Compound	Case	Theory	Remark	Result
pristine (111) facet of Ir	ordered monolayer of the carboxylic acid C9H18O2 (R-COOH → RCOO* + ½ H2, R = octyl)	rev-vdW-DF2	not checked against measurements; a thicker slab probably binds a little more strongly; a small difference, which magnifies errors	energy change per molecule added on taking the packing density from 3.93 to 4.49 per nm² (negative if energy is released) -1.3 eV; energy change per molecule added on taking the packing density from 4.49 to 5.24 per nm² (negative if energy is released) -1.2 eV
reaction of Sn(CH3)4 with HCl to form Sn(CH3)3Cl and CH4 in the gas phase	-	r2SCAN-D4//ωB97X-D3(BJ)	-	enthalpy change of the reaction at 298 K -136.5 kJ mol⁻¹